BiSb3S3 in R-3m was studied in rVV10, where its density of states within about 0.4 eV of the Fermi energy equals 0.119 states/eV per atom.

Within DFT (r2SCAN), In7PAs6 in R3m is found to have a crystal density of 5.420 g cm⁻³, a mean NN distance of 2.625 Å, an a-axis lattice constant of 4.301 Å, a c-axis lattice parameter of 73.67 Å and an average In-site bond length (4 nearest neighbors) of 2.633 Å.

Within DFT-PBEsol, InTiF6 in R-3 (remark: without LO-TO splitting) is found to have a highest-frequency Γ mode without LO–TO splitting of 476 cm-1.

Within hybrid DFT (HSE06), Pt3OsY2Si4 in P-4m2 (+2.4% isotropic strain within the (001) plane) is found to have a mean atomic volume of 17.2 Å3/atom.

VGaCu2S4 in I-4 was studied in DFT (r2SCAN), where its largest local magnetic moment (spin contribution) equals 1.888 μB.

Within hybrid DFT (HSE06), LiNi3 in Pmm2 is found to have a density of states within about 0.2 eV of the Fermi energy of 0.277 states/eV per atom, a degree of spin polarisation around E_F of -25.75 % and a largest local magnetic moment (spin contribution) of 0.813 μB.

silicon ditelluride in I4/mcm (at 1.5 GPa) was studied in DFT (LDA), where its mean atomic volume equals 24.5 Å3/atom.

InYI in P-3m1 was studied in PET-OMat-S (machine-learned potential) (remark: doubtful: it includes the strain energy of another functional's geometry), where its enthalpy of formation equals -0.91 eV atom⁻¹.